DFT (PBEsol) run on Cr2Pt (Fd-3m) finished: enthalpy of formation = -0.1 eV per atom
AM05 run on Br2IK (R-3m) finished: enthalpy of formation = -1.2 eV per atom
DFT (PBEsol) run on CuIn2Pd (P4/mmm) finished: enthalpy of formation = -0.2 eV per atom
PET-OMAD-S (machine-learned potential) run on TaZnZr (Cmme) finished: enthalpy of formation = 0.0 eV per atom
HSE06 hybrid DFT run on Cs4Mg2Pb2As3P (Fmm2) finished: enthalpy of formation = -0.4 eV per atom
HSE06 hybrid DFT run on FeLaMnPb2 (I-4m2) (remark: not the ground state) finished: enthalpy of formation = -0.2 eV per atom
HSE06 hybrid DFT run on NiRuW2 (Pmm2) finished: enthalpy of formation = 0.2 eV per atom
rev-vdW-DF2 run on F4InKTl2 (Pm) (remark: doubtful: it relaxed to a cell whose proportions differ from the given one's by over 8%) finished: enthalpy of formation = -2.0 eV per atom
mBEEF run on CaO6Sr5 (C2/m) finished: enthalpy of formation = -3.0 eV per atom
r2SCAN meta-GGA run on AlOPSe3 (P1) finished: enthalpy of formation = -1.0 eV per atom
DFT-LDA run on F4Tl2V (I4/mmm) (remark: doubtful: it includes the strain energy of another functional's geometry) finished: enthalpy of formation = -2.1 eV per atom
r2SCAN+D3(BJ) run on AlCu2InSe3Te (P1) (remark: doubtful: it includes the strain energy of another functional's geometry) finished: enthalpy of formation = -0.6 eV per atom
PET-OMat-S (machine-learned potential) run on BiK2S2Se2Y (P2/m) finished: enthalpy of formation = -1.3 eV per atom
PBEsol+D3 run on magnesium germanium nitride (R-3m) (remark: doubtful: it includes the strain energy of another functional's geometry) finished: enthalpy of formation = -0.6 eV per atom
r2SCAN meta-GGA run on CaGe2Zn2 (C2/m) finished: enthalpy of formation = -0.4 eV per atom
DFT (PBEsol) run on C2MoN2Nb3 (P4/mmm) finished: enthalpy of formation = -0.7 eV per atom
TM run on In3Rh2Zr3 (P-62m) finished: enthalpy of formation = -0.6 eV per atom
PET-OMat-S (machine-learned potential) run on K2Na2Cd4Bi3As (I4mm) finished: enthalpy of formation = -0.3 eV per atom
DFT-LDA run on BaLiSb2Tl (I-4m2) finished: enthalpy of formation = -0.6 eV per atom
vdW-DF-C09 run on NaK4NBr2 (R-3m) (remark: doubtful: it includes the strain energy of another functional's geometry) finished: enthalpy of formation = -0.9 eV per atom
MACE-MPA-0 (machine-learned potential) run on BaSr2O3 (Immm) finished: enthalpy of formation = -2.6 eV per atom
r2SCAN+SOC run on Cd2Cu2MgSr (P-3m1) finished: enthalpy of formation = -0.1 eV per atom
PET-OMAD-S (machine-learned potential) run on Tl2CuSbS4 (I-42m) finished: enthalpy of formation = -0.1 eV per atom
r2SCAN meta-GGA run on O6SnTeZn (P312) finished: enthalpy of formation = -1.4 eV per atom
DFT (PBEsol) run on GaPPt5 (P4/mmm) finished: enthalpy of formation = -0.5 eV per atom
DFT-LDA run on PtTe4Ti (P-3m1) finished: enthalpy of formation = -0.6 eV per atom
HSE06 hybrid DFT run on TiPdAl5 (P4/mmm) (remark: doubtful: it includes the strain energy of another functional's geometry) finished: enthalpy of formation = -0.5 eV per atom
PET-OMat-S (machine-learned potential) run on Al7Pt (C2/m) finished: enthalpy of formation = -0.2 eV per atom
rSCAN run on GaMgPd2 (Fm-3m) finished: enthalpy of formation = -0.7 eV per atom
r2SCAN meta-GGA run on AlBGa3N5 (R3m) finished: enthalpy of formation = -0.7 eV per atom
DFT (PBEsol) run on In6GaP2As5 (R3m) finished: enthalpy of formation = -0.2 eV per atom
MACE-MPA-0 (machine-learned potential) run on D022 Ni3V finished: enthalpy of formation = -0.2 eV per atom